Calculated properties

- aminated monoclinic HfO2(001), with 3.8 bridging NH2 and 3.8 bridging OH per nm², O atom (bonded to Mo; accepting an H bond from N; one of 2 alike) of intact adsorbed MoO2Cl2, coverage 0.95 per nm²: PBEsol ΔSCF on r²SCAN+rVV10 geometries (remark: its lab check passed, but had no case like this; the surface is metastable, as it has a lower form) binding energy Eb of the oxygen 1s level with respect to the vacuum level of the surface without adsorbates (calibrated to one measured line) 535.35 eV, O 1s binding energy shift relative to the substrate peak 0.54 eV
- low-cristobalite SiO2 (101) facet terminated by single silanols at 4.9/nm², O atom (in C4H10AlO3; bonded to O and C) of the adsorbed product of the step O-AlEt2* + O3 → O-AlEt(OOOEt)* (earlier: AlEt3 monomer binds at O-H and loses Et as C2H6), surface coverage 0.61 nm⁻²: r²SCAN ΔSCF on r²SCAN+rVV10 geometries (remark: its lab check passed, but had no case like this; the product may have lower forms) binding energy Eb of the oxygen 1s level with respect to the vacuum level of the surface without adsorbates (calibrated to one measured line) 538.75 eV, O 1s binding energy shift relative to the substrate peak 0.77 eV, initial-state contribution to the substrate-referenced oxygen 1s binding-energy shift 1.17 eV, O 1s XPS shift due to final-state effects, measured from the substrate's own peak -0.40 eV
- clean α-Al2O3(0001), surface O atom (bonded to W of the adsorbate; 4.6 Å above the adsorbate-free surface's top heavy atom) beside reacted WCl6 (split into Cl5OW (with O from the slab, on Al) and Cl (on Al)), surface coverage 0.73 nm⁻²: r²SCAN ΔSCF on r²SCAN+rVV10 geometries (remark: its lab check passed, but had no case like this; other products may be lower; less sure, as electrons probably drifted into a level that the hole pulls down) binding energy Eb of the oxygen 1s level with respect to the vacuum level of the surface without adsorbates (calibrated to one measured line) 537.09 eV, O 1s binding energy shift relative to the substrate peak 1.75 eV, O 1s XPS shift due to final-state effects, measured from the substrate's own peak -1.22 eV